We ran PBEsol on the (100) facet of NiSiV (space group Pnma, orthorhombic) (8.9 Å thick) and found that its work function Φ is 4.83 eV.
We ran HSE06 on the (010) facet of RbO₃ (rubidium ozonide) (space group P2₁/c, monoclinic) (8.5 Å thick) (remark: doubtful: this k-mesh is coarse for a metal) and found that its work function Φ is 4.37 eV.
When the (100) surface of Pd8SbP2 (space group C2/m) (10.6 Å film) is calculated with r2SCAN+SOC, the work function Φ is 4.70 eV.
We ran r2SCAN+SOC on the (100) facet of AlAu₂BaGa (space group P4/nmm, tetragonal) (9.2 Å thick) and found that its work function Φ is 3.47 eV.
When the (110) facet of BaIn₂Ir (space group Cmcm, orthorhombic) (12.3 Å thick) is calculated with LDA, the work function Φ is 3.79 eV.
We ran PBEsol on the (100) facet of PdSb₂Zr (space group P4/nmm, tetragonal) (4.2 Å thick) and found that its work function Φ is 4.12 eV.
When the (11-20) facet of BaMgPdSr (space group R3m, rhombohedral) (4.6 Å thick) is calculated with r2SCAN+SOC, the work function Φ is 2.47 eV.
When a 2D sheet of MoReS₃Se (space group P2/m, monoclinic) (2-layer) is calculated with rev-vdW-DF2, the work function Φ is 4.23 eV.
When the (10-10) facet of C14 Fe₂Hf (4.2 Å thick) is calculated with PBEsol, the work function Φ is 3.67 eV.
When a (110) film of Y3Au2Zn (about 13 Å thick) is calculated with HISS, the work function Φ is 3.50 eV.
When the (110) facet of C₅HfNbTi₃ (space group I4mm, tetragonal) (8.8 Å thick) is calculated with r2SCAN, the work function Φ is 3.98 eV.
When the (100) surface of Ti3In (space group Pmmn) (11.8 Å film) is calculated with r2SCAN, the work function Φ is 4.32 eV.